Simulation summary

1. freestanding (101)-oriented tetragonal HfO2 (P42/nmc) thin film with a thickness of 2 cation layers, indexed with a = 3.6 Å, b = 3.6 Å, c = 5.2 Å, 4 × (O → 2 F) per 45 Å² surface cell on each side: LDA on r²SCAN+rVV10 geometries (remark: not checked against measurements) total energy of the corresponding bulk phase relative to the bulk m-phase (P21/c) 114.6 meV per cation